First-principles data

Calculations on the reaction CoCp(CO)2 → CoC7H5O2* (in which the surface's Si-N bond parts; CoCp(CO)2 = dicarbonyl(cyclopentadienyl)cobalt) on amorphous Si3N4 with 4.3 NH2 and 4.3 NH per nm² (1.16 nm² cell) with r2SCAN+rVV10 (remark: this method missed its lab check on barriers; its edge-sharing tetrahedra may be unusually reactive; one patch of a glass that a learned potential made; the slab has a lower form) yield an activation barrier (from the adsorbed state) of 1.53 eV and a transition-state energy (relative to the separated reactants) of 0.78 eV.

Calculations on V_Si near the fully strained Si0.75Ge0.25/Si(001) heterointerface (Δz = 2.0 Å into Si from interface 1, site with coordination 4 (all Si)) with TASK (remark: one site in one model; shallow levels aren't counted; a nearby site is lower; a lower state of another sort isn't counted) yield a stable charge with the Fermi level at the VBM of Si0.75Ge0.25 of 0.00 e and a stable charge with the Fermi level at the CBM of Si0.75Ge0.25 of -2 e.

Calculations on the aqueous conversion of [Zn(C2H2N3)(H2O)5]⁺ (octahedral, singlet, ligand bound by 1 ring N) to [Zn(C2H3N3)(OH)(H2O)2]⁺ (tetrahedral, singlet, ligand bound by 1 ring N, protonated at ring N) (balanced by liquid water; ligand, in any protonation state: 1,2,4-triazole) with LC-ωPBE-D3(BJ)/SMD//B3LYP-D4 with no outer waters (remark: not checked against measurements) yield a standard Gibbs energy change at 25 °C of -13.1 kJ/mol.

Calculations on P on O's site in monoclinic HfO2 [P21/c] (on the O site with 3 Hf neighbours at a mean 2.08 Å, net spin 0 μB at charge +1 and 1 μB at charge 0) with HSE06 + one-dimensional multiphonon theory (remark: it has rearranged away from the named sites; a lower electronic state was found; one charge is never the lowest (negative U); the carrier changes its orbital on the way; from an extrapolated curve; near or past the s-wave limit, so it only shows fast capture; such values missed their lab check badly, and real capture can be far faster) yield a direct multiphonon capture cross-section at 300 K (electron capture at charge +1) of 1.9e-13 cm², a direct multiphonon capture cross-section at 150 K (electron capture at charge +1) of 4.1e-13 cm², a direct multiphonon capture cross-section at 450 K (electron capture at charge +1) of 1.2e-13 cm², a direct multiphonon capture coefficient at 300 K (electron capture at charge +1) of 1.8e-06 cm³/s and an activation energy of the capture cross-section near 300 K (electron capture at charge +1) of -0.03 eV.

Calculations on a rutile TiO2/SnO2 (100) superlattice (3/3 cation-plane sequence, zero-stress P2 structure, undistorted rutile reference frame) with DFT-LDA (remark: not checked against measurements) yield a lattice constant a of 4.654 Å, a lattice constant b of 4.633 Å, a lattice constant c of 3.067 Å, a volume per formula unit of 33.07 Å³ and a largest deviation of a cell angle from 90° of 0.1 degrees.

With ωB97M(2)//PBE0-D3(BJ), we obtain for the gas-phase reaction SbPh3 → SbPh2 + Ph (remark: not checked against measurements) a bond dissociation enthalpy at 298 K of 300.1 kJ/mol.

With r2SCAN meta-GGA, we obtain for wurtzite AlN co-doped with Li (8.33% of cation sites) and Si (16.7% of cation sites) (zero external stress, random alloy modelled by one Al36Si8Li4N48 SQS, no domain walls) (remark: the same calculation in r2SCAN+rVV10 missed its lab check) a piezoelectric constant d33 of 4.6 pm/V, a piezoelectric constant d31 of -1.8 pm/V, a piezoelectric constant d15 of -2.3 pm/V and a piezoelectric constant d33,f of a clamped film (along c) of 3.61 pm/V.

With HSE06 hybrid DFT, we obtain for the C(i)-Zn(Si) associate in diamond cubic Si (charge -1, spin 1/2, about C2v symmetry, nucleus: Zn with 1 C at 1.94 Å and 2 Si at 2.29 Å, part of the defect, 1.94 Å from the atom with the most spin) (remark: a lower, rearranged state exists; the isotropic part lacks core polarization) an isotropic ⁶⁷Zn hyperfine coupling a of -21.7 MHz and an axial ⁶⁷Zn hyperfine coupling b (A∥ = a + 2b) of -2.19 MHz.

Calculations on N(i) in 2H-AlN (charge +1, spin 1, about Cs symmetry, nucleus: Al with 4 N at 1.86 to 1.90 Å, 4.43 Å from the atom with the most spin, mean of 2 alike) with r2SCAN on HSE06 geometries yield a quadrupole coupling eQVzz/h of ²⁷Al of -2.57 MHz and a net spin on the atom (in its Voronoi cell) of 0.004 electrons.

With r2SCAN ΔSCF, we obtain for a Si atom (bonded to 3 O at 1.60 to 1.62 Å and 1 F at 1.61 Å; bonded to the added F; 2.9 Å into the amorphous SiO2 from the electrode's outer plane) at F on O's site (2.4 Å into the amorphous SiO2 from the electrode's outer plane) in a stack of Ru(0001)/amorphous SiO2/Ru(0001) with an excess of 1.1 O atoms nm⁻² (remark: atoms' shifts narrowly missed their lab check; one small model of the interface; the oxide's binding energies are probably too high) a core-level Si 2p binding energy (from the Fermi level, calibrated to one measured line) of 103.30 eV.

Calculations on (In, F) co-doped rutile TiO2 with 1 In replacing Ti and 1 F replacing O in 8 formula units (lowest in energy of the arrangements tried, relaxed to σij = 0, Cm space group, indexed on the ideal rutile cell with a ≤ b) with PBEsol on r2SCAN+rVV10 geometries (remark: this method missed its lab check) yield an optical permittivity along a of 6.45, an optical permittivity along b of 6.45 and an optical permittivity along c of 7.29.

Calculations on isolated Ir atom on free-standing monolayer h-BN with a four-atom hole (one N and its 3 neighbours) passivated by one H on each of its 6 rim atoms with RPBE on r2SCAN+rVV10 geometries (remark: the same calculation in r2SCAN+rVV10 missed its lab check) yield an energy relative to the free atom (at the transition state for passing through) of 0.21 eV and an energy relative to an adatom on the pristine sheet (at the transition state for passing through) of 0.44 eV.

Calculations on the reaction Ru(dmbd)(CO)2* → Ru(CO)2* + dmbd* on Ru/Si-terminated CsCl-type RuSi(110) (dmbd: 2,3-dimethylbutadiene) with optB88-vdW//rev-vdW-DF2 (remark: the same calculation in rev-vdW-DF2 missed its lab check; the saddle has no imaginary mode on a rigid slab) yield an activation barrier from the adsorbed reactant of 1.07 eV.

With scalar-relativistic r2SCAN, we obtain for an isolated neutral Li–Ti atom pair (lowest state found, E(AB) − E(A) − E(B)) (remark: not checked against measurements) an interaction energy (0.3 Å apart) of 688.6 eV, an interaction energy (0.35 Å apart) of 474.6 eV, an interaction energy (0.4 Å apart) of 337.2 eV and an interaction energy (0.45 Å apart) of 247.2 eV.

Calculations on an O atom (bonded to 1 In, 1 Ga and 2 Zn; 3.90 Å from the defect) at interstitial H (charge -1; as H on metal; nearest metals Zn at 1.8 Å, In at 1.8 Å, Ga at 2.5 Å, Ga at 3.1 Å and In at 3.2 Å) in In-Ga-Zn oxide (amorphous, 2:2:1 metal atomic ratio) with LAK on r2SCAN geometries (remark: such values missed their lab check; a learned potential made the glass; usually not the lowest form at this charge) yield a quadrupole coupling C_Q of ¹⁷O of -2.25 MHz.

With DD-PBE0 on HSE06 geometries, we obtain for the V(Si)-F(C) associate in 4H-SiC [P63mc, No. 186] (4H crystal, complex on hexagonal (h) carbon and cubic (k) silicon sites, Q = 0, electron spin 1/2, roughly C1 geometry) a net spin on all the C atoms of 0.96 electrons, a net spin on all the F atoms of 0.00 electrons and a net spin on all the Si atoms of 0.04 electrons.